Within r2SCAN with semicore states, an O atom (bonded to 1 In, 1 Ga and 1 Zn at 1.84 to 2.15 Å) in amorphous InGaZnO4 (cooled at 270 K/ps) (defect-free, quenched sample 8) (remark: such values missed their lab check; a learned potential made the glass) is found to have a ¹⁷O C_Q of 4.91 MHz.